Calculated properties

1. non-crystalline InGaZnO4 formed by cooling at 3 kelvin per picosecond, O atom (bonded to 2 Ga and 1 Zn; 2.99 Å from the defect) at an O vacancy (charge +2; the missing O was bonded to 1 In, 1 Ga and 2 Zn; nearest metals Zn at 2.2 Å, In at 2.5 Å, Ga at 2.7 Å, Zn at 3.0 Å and In at 3.5 Å): LAK on r2SCAN geometries (remark: such values missed their lab check; a learned potential made the glass; includes a lasting rearrangement of the glass) quadrupole coupling C_Q of ¹⁷O 4.00 MHz